Calculations on the (0001) Ba₃MgS₃Cl₂ surface [P6₃/mcm] with r²SCAN+rVV10 yield an ionization potential of 5.45 eV.
With r²SCAN+rVV10, we obtain for the (100) BaPb₂O₅ surface [C2/c] an ionization potential of 6.31 eV.
Calculations on the (001) HfTeSe surface [Pnma] with r²SCAN yield an ionization potential of 5.09 eV.
With r²SCAN+rVV10, we obtain for the (10-12) Ba₃(BO₃)As surface [P6₃/mmc] an ionization potential of 1.97 eV.